Task: estimate the r2SCAN+rVV10 result for a free-standing (211) slab of antipolar orthorhombic (Pbca) Hf$_{0.5}$Zr$_{0.5}$O$_2$ with 5 cation layers (indexed on a 10.0 × 5.2 × 5.1 Å cell, Hf and Zr in alternate planes, with 3 HF taken up on each face per 90 Å² cell) (remark: not checked against measurements).
Answer: specific surface energy (mean of both faces, relative to the crystal and free HF at 0 K) 0.41 J m-2, total energy referenced to the bulk monoclinic (P21/c) crystal and isolated HF molecules at T = 0 K 136.4 meV per cation, energy of the uncleaved crystal above the bulk monoclinic phase (space group P21/c) 21.6 meV per cation and mean HF uptake energy per molecule, relative to the adsorbate-free film (negative if downhill) -2.159 eV

Task: estimate the HSE06 on r2SCAN+rVV10 geometries result for a free-standing (111) slab of monoclinic (P21/c) HfO$_2$ with 3 cation layers (with 4 × (O replaced by 2 F) on each face per 49 Å² cell) (remark: not checked against measurements).
Answer: specific surface energy (mean of both faces, relative to the crystal and free HF and H2O at 0 K) -0.69 J m-2, energy with respect to the bulk monoclinic (P21/c) phase and isolated HF and H$_2$O molecules at 0 K -350.8 meV per cation, total-energy change per oxygen atom of the bare film replaced by 2 F, with uptake of HF and release of H$_2$O (exothermic if negative) -1.535 eV and ionisation energy minus that of the adsorbate-free film (taken from the bulk valence band edge, mean of both sides) 2.85 eV